Computed values

r2SCAN meta-GGA run on In3Al4P4As3 [R3m], at 2 GPa finished: lowest optical phonon at the zone centre (negative if imaginary) = 33.91 cm⁻¹